crystal, symmetry, case, theory, remark, result, experiment
ordered AlP₀.₇₅As₀.₂₅, No. 121, ε_biax = +1% in the (001) plane, GGA-PBEsol, doubtful, mean clamped-ion dielectric constant 8.649; direction-averaged n(0) 2.941, -
CsAuSe, No. 63, uniaxial [100] strain of +2.4%, GGA-PBE, -, mean clamped-ion dielectric constant 4.245; direction-averaged n(0) 2.060, -
ordered Na₀.₅Li₀.₅S, No. 194, -, LDA, doubtful, mean clamped-ion dielectric constant 4.797, -
wurtzite AlN, No. 186, -, LDA, -, mean clamped-ion dielectric constant 4.504; direction-averaged n(0) 2.122; birefringence (n_e − n_o) 0.052, "electronic permittivity 4.6, refractive index 2.15 (wurtzite, 300 K, infrared)"